Calculated properties

Crystal	System	Functional	Remark	Monolayer height, measured from the uncoated surface's highest atom to the molecules' highest atom with H omitted [Å]
4H-SiC (0001) bearing a single OH on each uppermost Si atom	ordered monolayer of the aminosilane C11H19NSi (O-H* + R-SiMe2(NMe2) → O-SiMe2R* + HNMe2, R = benzyl), grafting density 3.05 molecules/nm², 2 per simulation cell	rev-vdW-DF2	this kind of calculation missed its lab check; on the hexagonally stacked one of this polytype's two terraces	6.8
unmodified gold (111)	ordered monolayer of the sulfonic acid C12H26O3S (R-SO3H → RSO3* + ½ H2, R = dodecyl), grafting density 3.92 molecules/nm², 2 per simulation cell	rev-vdW-DF2	this kind of calculation missed its lab check; without the herringbone reconstruction	13.8